formula  symmetry  method  resistivity–mean free path product along the worst axis [×10⁻¹⁶ Ω m²]
Sr2CoAsN  P4/mmm, #123  r²SCAN  28.1
Ca3LaPt4  P4/mmm, #123  r²SCAN  20.8